When KLi3GeS4 (P-1) is calculated with DFT (r2SCAN), the nearest neighbours (Ge–S) is 2.19 Å, the nearest neighbours (Li–S) is 2.39 Å and the nearest neighbours (K–S) is 3.22 Å.